DFT results

ωB97M(2) with measured sublimation enthalpies gives RuO4(g) + 4 HCHO(g) → Ru(s) + 4 CO2(g) + 4 H2(g) (remark: the same calculation in ωB97M-V missed its lab check) a change in enthalpy on reaction, ΔH, at 298 K of -9.09 eV.
CCSD(T) with measured sublimation enthalpies gives the reaction 3/4 [AlH(CH3)2]2(g) + 1/2 [RhCl3]2(g) → Rh(s) + 3/2 Al(CH3)Cl2(g) + 3/2 CH4(g) a change in enthalpy on reaction, ΔH, at 298 K of -6.31 eV.
ωB97M(2) with measured sublimation enthalpies predicts that the reaction MoO2Cl2(g) + 2 NH3(g) → Mo(s) + N2(g) + 2 HCl(g) + 2 H2O(g) (remark: the same calculation in ωB97M-V missed its lab check) has a change in enthalpy on reaction, ΔH, at 298 K of 0.82 eV.
CCSD(T) with measured sublimation enthalpies predicts that the reaction Ir(cod)Cp(g) + 7/6 HCHO(g) → Ir(s) + 17/6 CpH(g) + 7/6 H2O(g) (cod: 1,5-cyclooctadiene) has a change in enthalpy on reaction, ΔH, at 298 K of 0.34 eV.